First-principles data

crystal & space group & case & theory & remark & result \\
\hline
InBr2I & C2/m & - & DFT-HSE06 & - & computed band gap 2.11 eV \\
CaMg & Pm-3m & - & r²SCAN+rVV10 & - & density of states within about 0.2 eV of the Fermi level 0.812 states/eV per atom; mean Fermi velocity 6.328 10⁵ m/s; Drude plasma energy (mean over directions) 6.059 eV; resistivity times mean free path, ρλ (mean over directions) 10.59 10⁻¹⁶ Ω m² \\
monoclinic Ga3Tl2P3S3 & Pm & - & DFT-HSE06 & - & lowest optical phonon at the zone centre (negative if imaginary) 30.68 cm⁻¹ \\
trigonal Al2BAs3 & P3m1 & - & MS2 & - & computed band gap 0.95 eV \\
trigonal Al3InSb2P2 & P3m1 & +1.5% uniaxial strain parallel to [1-100] & DFT-PBEsol & - & energy relative to the unstrained cell 1.575 meV/atom; uniaxial stress, positive in tension 1.293 GPa \\
1T-VS2 & P-3m1 & +1.12% shear strain between [11-20] and [0001] & rVV10 & - & lowest optical phonon at the zone centre (negative if imaginary) 173.9 cm⁻¹ \\
V2Ga3 & C2/m & - & DFT-PBEsol & - & elastic Debye temperature 447.5 K \\
TiRuRhAl & F-43m & - & DFT-PBEsol & - & formation energy -0.96 eV/atom \\
cubic AlPtNiMn & F-43m & - & DFT-r2SCAN & - & computed band gap 0.00 eV \\
Mo2P3 & P-6m2 & +1.5% biaxial strain in the (0001) plane & DFT-r2SCAN & - & volume 15.9 Å³/atom \\
AuBiS2 & R-3m & -1.5% biaxial strain in the (0001) plane & DFT-r2SCAN & without LO-TO splitting & highest zone-center phonon frequency 394 cm-1 \\
hexagonal NdCsS2 & P63/mmc & -3% (0001) biaxial strain & CHGNet 0.3.0 (machine-learned potential) & - & energy relative to the unstrained cell 7.733 meV/atom; mean in-plane stress, positive in tension -1.389 GPa \\